Calculated properties

We ran RPBE//rev-vdW-DF2 on the reaction Ti(CH3)* + H* → Ti* + CH4* on Si-terminated C54-TiSi2(111) (remark: this method puts whole depositions too far uphill) and found that its surface reaction energy ΔE, each adsorbate in its own cell is -0.21 eV.
When the reaction Al(C2H5)I* → AlI* + C2H5* on Al/Sc-terminated Al3Sc(111) is calculated with RPBE//rev-vdW-DF2 (remark: this method puts whole depositions too far uphill), the surface reaction energy ΔE, each adsorbate in its own cell is 0.37 eV.
We ran optB88-vdW//rev-vdW-DF2 on the reaction Al(CH3CH(CH2)CH3)I2* → AlI2* + CH3CH(CH2)CH3* on Al-terminated γ-TiAl(110) (remark: this method puts whole depositions too far uphill) and found that its surface reaction energy ΔE, each adsorbate in its own cell is 0.14 eV.
We ran r2SCAN+rVV10 on the reaction H* + H* → H2(g) (recombinative desorption) at neighbouring atoms of two dimers in one row (Si-H and Sn-H) on otherwise clean Si(001)-2×1 (2.36 nm² cell) (remark: not checked against measurements; a state with two lone dangling bonds may have a lower, spin-polarized form) and found that its reaction energy ΔEr to the isolated products is 1.09 eV and its ΔE_rxn (adsorbed products, before desorption) is 1.26 eV.
When the elementary step SiClI* → SiCl* + I* on the Si-terminated (011) surface of IrSi (axes b < a < c) is calculated with r2SCAN+rVV10//rev-vdW-DF2 (remark: not checked against measurements), the surface reaction energy ΔE, each adsorbate in its own cell is 0.09 eV.
We ran rev-vdW-DF2 on the reaction Al(CH2CHCH2)(N(CH3)2)* → Al(N(CH3)2)* + CH2CHCH2* on Al/Rh-terminated RhAl(110) (remark: this method puts whole depositions too far uphill) and found that its surface reaction energy ΔE, each adsorbate in its own cell is -0.20 eV.
When SiF2N(CH3)2* → N(CH3)2* + SiF2* on the Si-terminated (10-11) surface of hexagonal MoSi2 is calculated with rev-vdW-DF2 (remark: not checked against measurements), the surface reaction energy ΔE, each adsorbate in its own cell is 0.09 eV.
When CH3NC(CH3)NC* dissociation into CH3CNCH3* and CN* on Cu(111) is calculated with optB88-vdW//rev-vdW-DF2 (remark: not checked against measurements), the surface reaction energy ΔE, each adsorbate in its own cell is 0.26 eV.
We ran rev-vdW-DF2//r2SCAN+rVV10 on the etch step (*N)2Si(OH)2 + HCOOH(g) → (*N)Si(OCHO)(OH)2 + *NH (HCOOH breaking the Si-N back bond; once the site has reacted with 1 H2O; the site also has a dative bond to *NH2) on β-Si3N4(0001) with 6.0 NH2 and 6.0 NH per nm² (1.50 nm² cell) (remark: not checked against measurements; other bonds change too) and found that its reaction energy relative to the separated reactants, at the most favorable site found is -1.36 eV.
We ran optB88-vdW//rev-vdW-DF2 on the surface reaction CH3C(CH3)NH2_ads → CH3C(CH2)NH2_ads + H_ads on single-crystal Rh(111) (remark: not checked against measurements) and found that its surface reaction energy ΔE, each adsorbate in its own cell is -0.12 eV.
We ran rev-vdW-DF2//r2SCAN+rVV10 on the reaction MoO2Cl2 → MoOCl2* + O* at a full inhibitor layer of 3-hexyne (bound by hexyne → C6H9* + ½ H2; 3.3 per nm²) on bare Mo(110) (1.54 nm² cell) (remark: not checked against measurements; other bonds change too) and found that its energy change of reaction from isolated reactants to adsorbed products is -2.33 eV.
We ran optB88-vdW//r2SCAN+rVV10 on the reaction RuO4 → RuO3* + O* at a full inhibitor layer of aniline (bound by aniline → C6H6N* + ½ H2; 1.9 per nm²) on Ru (0001), bare (1.57 nm² supercell) (remark: not checked against measurements) and found that its energy change of reaction from isolated reactants to adsorbed products is -5.32 eV.
When the surface reaction SiI2_ads → SiI_ads + I_ads on CoSi(100), Co/Si termination is calculated with RPBE//rev-vdW-DF2 (remark: not checked against measurements), the surface reaction energy ΔE, each adsorbate in its own cell is -0.04 eV.
We ran rev-vdW-DF2//r2SCAN+rVV10 on the reaction benzotriazole → C6H4N3* + H* (by N-H scission) on amorphous Al2O3 film surface with an areal OH density of 7.2/nm² (1.11 nm² supercell) (remark: not checked against measurements; one patch of a glass that a learned potential made; other bonds change too; the slab has a lower form) and found that its energy change of reaction from isolated reactants to adsorbed products is -0.81 eV.
We ran optB88-vdW//rev-vdW-DF2 on the Langmuir–Hinshelwood step cyclo[CH(O)CH2CH2CHCHCH2CH2CH](a) + O(a) → cyclo[CCH2CH2CHCH(O)CH2CH2CH](a) + OH(a) over Ir(211) (remark: not checked against measurements) and found that its surface reaction energy ΔE, each adsorbate in its own cell is -0.32 eV.
When the reaction O-[C5H15N2Si]* + Hf(NMe2)4 → O-Hf(NMe2)3* + [C5H15N2Si]NMe2 (Hf(NMe2)4 = tetrakis(dimethylamido)hafnium) at a full inhibitor layer of tris(dimethylamino)(methyl)silane (bound by SiMe(NMe2)3 + H* → SiC5H15N2* + C2H7N; 1.4 per nm²) on amorphous SiO2 film surface with an areal OH density of 4.1/nm² (1.45 nm² supercell) is calculated with optB88-vdW//r2SCAN+rVV10 (remark: not checked against measurements; one patch of a glass that a learned potential made; the slab has a lower form), the energy change of reaction from isolated reactants to adsorbed products is -0.47 eV.